Computed values

Task: estimate the BLYP result for hexagonal Cu7Ag intermetallic (#187).
Answer: calculated band-gap energy 0.00 eV

In experiments on As2Te3 (C2/m), the band gap is 1.0 eV (298 K).
Q: What does M06-2X give for monoclinic arsenic telluride?
A: The calculated band-gap energy is 2.49 eV.

Experiment gives S (orthorhombic, Fddd) a band gap of 2.6 eV.
Q: What does SCAN+rVV10 give for rhombohedral S (sulfur) (#166) (remark: doubtful: the cells may be in different spin or electronic states, so their differences needn't come from the stated change)?
A: The calculated band-gap energy is 0.00 eV.

Q: What does PBEsol give for rhombohedral lead magnesium selenide (Pb3MgSe4) (#166)?
A: The calculated band-gap energy is 0.19 eV.

Q: What does MS-B86bl give for BaPd2Sb2 (I4/mmm) (+3.6% uniaxial strain along [100])?
A: The calculated band-gap energy is 0.00 eV.

Q: What does LDA give for NbV2As (Cmcm)?
A: The calculated band-gap energy is 0.00 eV.

Q: What does HSE06 give for tetragonal Ce3Ni2B2N3 (#139) (+1% biaxial strain parallel to (001))?
A: The calculated band-gap energy is 0.00 eV.

Q: What does HSE06 give for orthorhombic TiRuNi3Al3 intermetallic (#38) (-0.8% [100] uniaxial strain)?
A: The calculated band-gap energy is 0.00 eV.

Task: estimate the HISS result for monoclinic Ti3HfSSe7 (#8) (in the unit cell of Sn3HfSSe7) (remark: doubtful: the cells may differ in a second way, such as a distortion that only some of them made, so their differences needn't come from the stated change).
Answer: calculated band-gap energy 1.23 eV

Q: What does HSE06 give for cubic Mn2CoAl intermetallic (#216) (+1.5% biaxial strain parallel to (110))?
A: The calculated band-gap energy is 0.00 eV.

Q: What does optPBE-vdW give for Ir3Co4Rh (P4mm)?
A: The calculated band-gap energy is 0.00 eV.

Q: What does HSE06 give for monoclinic palladium chromium telluride (PdCr2Te4) (#12) (in the unit cell of PdTi2Te4)?
A: The calculated band-gap energy is 0.00 eV.

Q: What does RS-DDH give for Ba2Sc2O5 (Pbam) (at 2 GPa)?
A: The calculated band-gap energy is 4.78 eV.

Task: estimate the DD-r2SCANH result for orthorhombic C3H3BrO2 (#36) (3 GPa).
Answer: calculated band-gap energy 5.22 eV

Task: estimate the vdW-DF result for trigonal Lu3PBi2 (#164) (in the unit cell of Y3PBi2).
Answer: calculated band-gap energy 0.00 eV

Q: What does GW (G0W0 from HSE06) give for monoclinic Cs2Hg2Br2I3Cl (#6) (-0.8% [001] uniaxial strain)?
A: The calculated band-gap energy is 4.28 eV.